Task: estimate the HSE06 ΔSCF on r2SCAN+rVV10 geometries result for a surface O atom (bonded to H and Hf; 0.4 Å above the adsorbate-free surface's top heavy atom) beside intact adsorbed Ti(OMe)4 on monoclinic HfO₂(-111) hydroxylated to 2.3 bridged and 2.3 terminal OH groups/nm² (0.76 nm⁻² coverage) (remark: its lab check passed, but had no case like this; a bond of the surface opens).
Answer: O 1s binding energy (referenced to the vacuum level of the adsorbate-free surface, calibrated to one measured line) 535.59 eV and O 1s chemical shift referenced to the substrate's own O 1s line 0.39 eV

Q: What does r2SCAN ΔSCF on r2SCAN+rVV10 geometries give for a surface O atom (bonded to Si, and to Sb of the adsorbate; 0.4 Å below the adsorbate-free surface's top heavy atom) beside the adsorbed product of the step O-SbCl2* + Se(SiMe3)2 → O-SbCl(Se(SiMe3))* + SiMe3Cl (earlier: SbCl3 binds at O-H and loses Cl as HCl) on low-cristobalite SiO₂ (101) facet terminated by single silanols at 4.9/nm² (0.61 nm⁻² coverage) (remark: its lab check passed, but had no case like this; the product may have lower forms; less sure, as electrons probably drifted into a level that the hole pulls down)?
A: The O 1s binding energy (referenced to the vacuum level of the adsorbate-free surface, calibrated to one measured line) is 536.80 eV, the O 1s chemical shift referenced to the substrate's own O 1s line is -1.17 eV and the core-hole screening contribution to the O 1s BE shift relative to the substrate signal is -0.84 eV.